First-principles data

Formula & Symmetry & Theory & Average bond length from Na to its 7 closest atoms [Å] \\
\hline
ordered Na$_{0.25}$Li$_{0.75}$C & Pmm2 & DFT-PBE & 2.534 \\